Computed values

La3SbO3 (P-1), Ge substituting for Sb, 1 in 4
functional: DFT-PBEsol
calculated gap between the highest occupied and lowest unoccupied levels: 0.000 eV

thortveitite (Sc2Si2O7), Sc-site Pd, 25% Pd doping
functional: DSH
calculated gap between the highest occupied and lowest unoccupied levels: 4.008 eV
M_tot per cell: 1 Bohr magnetons
maximum local spin moment: 0.734 Bohr magnetons

In2NP (Pmm2), Sb substituting for N (site 2 of 2), 1 in 6
functional: optB88-vdW
calculated gap between the highest occupied and lowest unoccupied levels: 0.000 eV

InAl3As3Sb (R3m), neutral interstitial As, 32 atoms/cell
functional: DFT-r2SCAN
calculated gap between the highest occupied and lowest unoccupied levels: 0.000 eV

Sn3Si5 (P-4m2), neutral vacant Si site (next to 2 Si and 2 Sn), 32 atoms/cell
functional: DFT (LDA)
calculated gap between the highest occupied and lowest unoccupied levels: 0.000 eV

CsClF2 (Pnnm), neutral vacant F site, 32 atoms/cell
functional: HISS
calculated gap between the highest occupied and lowest unoccupied levels: 4.279 eV
M_tot per cell: 1 Bohr magnetons
maximum local spin moment: 0.499 Bohr magnetons

CrPO4F (C2/c), N substituting for O (site 1 of 2), 1 in 16
functional: DFT-HSE06
calculated gap between the highest occupied and lowest unoccupied levels: 1.524 eV
M_tot per cell: 7 Bohr magnetons
maximum local spin moment: 2.154 Bohr magnetons

Si5Ge4Sn (C2)
functional: DFT-HSE06
calculated gap between the highest occupied and lowest unoccupied levels: 0.952 eV

InGa2P3 (P-4m2), neutral In vacancy, 24-atom cell
functional: DFT-PBEsol
calculated gap between the highest occupied and lowest unoccupied levels: 0.000 eV

NiC2N2S2 (C2/m), Ni-site Ga, on 1 of 4 sublattice sites
functional: rVV10
calculated gap between the highest occupied and lowest unoccupied levels: 0.000 eV

InS (Pnnm), S-site Al, on 1 of 16 sublattice sites
functional: DFT-HSE06
calculated gap between the highest occupied and lowest unoccupied levels: 0.000 eV

SiO2 (P1), Si-site Fe (site 4 of 4), on 1 of 8 sublattice sites
functional: DSH
calculated gap between the highest occupied and lowest unoccupied levels: 4.959 eV
M_tot per cell: 4 Bohr magnetons
maximum local spin moment: 3.982 Bohr magnetons

CdIn2SiAs4 (I-42m)
functional: DFT-PBEsol
calculated gap between the highest occupied and lowest unoccupied levels: 0.159 eV

trirutile-type MgBi2O6, Bi-site P, on 1 of 8 sublattice sites
functional: DFT-HSE06
calculated gap between the highest occupied and lowest unoccupied levels: 0.848 eV

K2Li2SSe (P4mm), S-site N, on 1 of 4 sublattice sites
functional: rMS-RPBEl
calculated gap between the highest occupied and lowest unoccupied levels: 1.183 eV

MgMnVP2O8F2 (P-1), neutral vacant O site (site 3 of 4), 30 atoms/cell
functional: DFT-HSE06
calculated gap between the highest occupied and lowest unoccupied levels: 0.110 eV
M_tot per cell: 12 Bohr magnetons
maximum local spin moment: 4.155 Bohr magnetons